First-principles data

zinc telluride (space group No. 216), Co_Zn at the (111) intrinsic stacking fault, q = 0
functional: r2SCAN meta-GGA
magnetic moment of Co (on the site nearest the fault plane): 2.41 μB
magnetic moment of Co (far from the fault): 2.40 μB

the gas-phase reaction MnCl → Mn + Cl
functional: r²SCAN-D4//PBE0-D3(BJ)
bond dissociation enthalpy at 298 K: 399.7 kJ/mol

isolated Ru adatom on 2 ML of pseudomorphic Ag on Mo(110)
functional: r²SCAN+rVV10
remark: not checked against measurements; the added element's arrangement is assumed
hopping diffusion barrier in the easiest direction: 0.346 eV
barrier for exchange with a surface atom: 0.736 eV

amorphous Ga2O3 (a-Ga2O3), O atom (bonded to 3 Ga; 1.69 Å from the defect) at interstitial H (charge +1; as a hydroxyl; nearest metals Ga at 2.4 Å, Ga at 2.5 Å, Ga at 2.6 Å, Ga at 2.7 Å and Ga at 3.2 Å)
functional: r2SCAN meta-GGA
remark: not checked against measurements; a learned potential made the glass; without the cell's charged background, about 0.2 eV higher per unit of positive charge; with the core hole its sign may differ
initial-state O 1s binding-energy shift (relative to its element's mean in the defect-free film): 0.37 eV
initial-state O 1s binding-energy shift (relative to the same atom without the defect): 0.56 eV

tetragonal (P42/nmc) ZrO2 with Sc on 12.5% of the cation sites and F on 6.25% of the anion sites, stress-free, one quasi-random Zr28Sc4O60F4 cell
functional: DFT-LDA
remark: the same calculation in r2SCAN+rVV10 missed its lab check
mean static permittivity (at fixed strain): 41.4
lowest principal static permittivity (at fixed strain): 20.5
middle principal static permittivity (at fixed strain): 46.2
highest principal static permittivity (at fixed strain): 57.5

the reaction Sc(N(CH3)2)2* → Sc(N(CH3)2)* + N(CH3)2* on Al/Sc-terminated Al3Sc(111)
functional: harmonic transition-state theory on r²SCAN+rVV10//rev-vdW-DF2
remark: the same calculation in rev-vdW-DF2 missed its lab check on barriers
log10 of the forward rate constant in s⁻¹ (200 °C): 1.3
log10 of the forward rate constant in s⁻¹ (300 °C): 3.5
log10 of the forward rate constant in s⁻¹ (400 °C): 5.1
log10 of the backward rate constant in s⁻¹ (300 °C, per site at unit coverages): 9.5

amorphous HfO2 with 6.7 OH per nm², reaction Ru(dmbd)(CO)3 → Ru(dmbd)(CO)2* + CO (Ru(dmbd)(CO)3 = tricarbonyl(2,3-dimethylbutadiene)ruthenium), 1.19 nm² cell, gas at 10 Pa
functional: transition-state theory on ωB97M-V//r²SCAN+rVV10
remark: r2SCAN+rVV10 missed its lab check on sticking probabilities; one patch of a glass that a learned potential made; other bonds change too; the saddle may be that of another motion
log10 of the net rate per site in s⁻¹, ignoring competing reactions (150 °C): -12.6
log10 of the net rate per site in s⁻¹, ignoring competing reactions (250 °C): -10.4
log10 of the net rate per site in s⁻¹, ignoring competing reactions (350 °C): -8.9
log10 of the net rate per site in s⁻¹, ignoring competing reactions (450 °C): -7.8

oxygen vacancy near the Al2O3/Al0.25Ga0.75N(0001) interface, 2.7 Å into the amorphous Al2O3 from interface 1, the Ga face, (0001), of Al0.25Ga0.75N against Al2O3, total charge +1, reaction: H in the O vacancy → the vacancy + H on a nearby anion
functional: r²SCAN + transition-state theory with a kT/h prefactor
remark: one path at one site in one model; not checked against measurements
log10 of the zero-point-corrected forward rate per second (at 125 °C): -17.0
log10 of the zero-point-corrected forward rate per second (at 400 °C): -4.5

pair of neutral Tc and Tl atoms in vacuum, lowest potential curve found, separated-atom asymptote set to zero
functional: scalar-relativistic MP2
remark: not checked against measurements
interaction energy (0.8 Å apart): 748.9 eV
interaction energy (0.9 Å apart): 454.1 eV
interaction energy (1 Å apart): 284.4 eV

Σ7 (111) twist grain boundary in rock-salt TiN
functional: r²SCAN + Landauer transport
remark: this method missed its lab check on pure metals' clean boundaries; may not be converged
specific resistance: 0.924 fΩ m²
mean electron reflection probability: 55.0 %
Landauer conductance per area: 0.5950 ×10¹⁵ S/m²

Al3Ru2 (space group No. 139), Si_Al center, aluminum site at Wyckoff position 4e
functional: DFT (PBEsol)
remark: not checked against measurements
formation energy relative to that of Si's most stable site (extreme Ru-rich limit, where a native defect costs no energy): 0.00 eV
formation energy relative to that of Si's most stable site (extreme Al-rich limit, where a native defect costs no energy): 0.00 eV
formation energy relative to that of Si's most stable site (chemical potentials midway between their two extremes): 0.00 eV

α-Al2O3 (space group R-3c), Cu on Al's site, in its lowest form at each charge
functional: HSE06 hybrid DFT
remark: the supercell may bias an open shell's anisotropy; not checked against measurements
change in formation energy at a hydrostatic volume change of -1.5% (charge 0): 54 meV
change in formation energy at a hydrostatic volume change of +1.5% (charge 0): -53 meV
change in formation energy at -2% biaxial strain in the (001) plane (charge 0): 111 meV
change in formation energy at +2% biaxial strain in the (001) plane (charge 0): -124 meV
change in formation energy at -1% strain under uniaxial stress along [100] in the most favourable orientation (charge 0): 20 meV
change in formation energy at +1% strain under uniaxial stress along [100] in the most favourable orientation (charge 0): -21 meV